| formula | symmetry | case | functional | substitution energy [eV] |
|---|---|---|---|---|
| GeSi₅ | P3̄m1 | Bi_Ge center, substituted fraction x = 1/8 | GGA-PBEsol | 1.58 |
| Ge₆Si | C2/m | Sb_Ge center (site 3 of 6), substituted fraction x = 1/36 | PET-MAD-S 1.6 (machine-learned potential) | 0.78 |